Calculated properties

PBEsol gives W2B [I4/mcm] a density of states within about 0.4 eV of the Fermi level of 0.549 states/eV per atom.

LAK gives a Pd-for-Pt substitution (Pd_Pt) (9-fold site) in NbPt2Al3 [Pmc21] (doped with 25% palladium) a density of states within about 0.4 eV of the Fermi level of 0.378 states/eV per atom.

PBEsol gives a Ru-for-Co substitution (Ru_Co) in B2 CoFe (doped with 25% ruthenium) a density of states within about 0.4 eV of the Fermi level of 0.754 states/eV per atom, a spin polarisation near the Fermi level of -32.33 %, a net spin moment of the cell of 17.51 μB and a largest spin moment on one atom of 2.828 μB.

vdW-DF gives thiospinel CuTi2S4 [Fd-3m] (remark: doubtful) a density of states within about 0.4 eV of the Fermi level of 0.520 states/eV per atom.

PBE gives a B-for-C substitution (B_C) (next to 6 Ta) in HfTa3C4 [Pm-3m] (1 out of 16) (remark: doubtful) a density of states within about 0.4 eV of the Fermi level of 0.296 states/eV per atom.

PBEsol gives Ti3V2Si3 [P63/mcm] a density of states within about 0.4 eV of the Fermi level of 0.681 states/eV per atom.

PBE gives the neutral Ta self-interstitial (Ta_i) in TaAl [P4/mmm] (calculated in a cell of 32 atoms) a density of states within about 0.4 eV of the Fermi level of 0.523 states/eV per atom.

r2SCAN gives a Nb-for-Ti substitution (Nb_Ti) (site 1 of 3) in HfTi5N6 [P-1] (1 out of 15) a density of states within about 0.4 eV of the Fermi level of 0.393 states/eV per atom.

PBE+D3(BJ) predicts that NbMoSe4 [Cm] (remark: doubtful) has a density of states within about 0.4 eV of the Fermi level of 0.479 states/eV per atom.

PBEsol gives Ta5NbN3 [Cm] a density of states within about 0.4 eV of the Fermi level of 0.379 states/eV per atom.

PBE predicts that a Zr-for-Nb substitution (Zr_Nb) in NbWAl10 [P312] (1 out of 4) (remark: doubtful) has a density of states within about 0.4 eV of the Fermi level of 0.340 states/eV per atom.

PBEsol gives a Ni-for-Co substitution (Ni_Co) in CoAl3 [Pm-3m] (doped with 25% nickel) a density of states within about 0.4 eV of the Fermi level of 0.425 states/eV per atom.